DFT results

- dissociation of adsorbed Ir(cyclo[C(CHCH₃)CHCHCHCH]) into Ir* and cyclo[C(CHCH₃)CHCHCHCH]* on Ir(211): harmonic transition-state theory on optB88-vdW//rev-vdW-DF2 (remark: the same calculation in rev-vdW-DF2 missed its lab check on barriers; the saddle has no imaginary mode on a rigid slab) log10 of the forward rate constant in s⁻¹ (200 °C) 3.0, log10 of the forward rate constant in s⁻¹ (300 °C) 4.7, log10 of the forward rate constant in s⁻¹ (400 °C) 5.9, log10 of the backward rate constant in s⁻¹ (300 °C, per site at unit coverages) 7.5
- hexagonal SrNi₂Ge (No. 194): RPBE (remark: not checked against measurements) squared Drude plasma energy (along a) 37.7 eV², squared Drude plasma energy (along c) 2.96 eV²
- alpha-Ge, hydrogen in an interstitial position paired with hydrogen in an interstitial position, at the measured lattice, charge 0, Cs symmetry, atom: one of the defect's two H, with 1 H as neighbours: r2SCAN (remark: the cell may be too small) on-site force constant (stiffest axis, with all other atoms held) 31.2 eV/Å², on-site force constant (middle axis, with all other atoms held) 1.18 eV/Å², on-site force constant (softest axis, with all other atoms held) 0.74 eV/Å², harmonic zero-point energy with H less that with D 56 meV
- isolated neutral Xe–Bi diatomic system, lowest-lying state found, unrestricted orbitals: scalar-relativistic ωB97M-V (remark: unlike r2SCAN's) net number of unpaired spins (0.7 Å apart) 7, net number of unpaired spins (0.8 Å apart) 5, net number of unpaired spins (0.9 Å apart) 3, net number of unpaired spins (2.8 Å apart) 1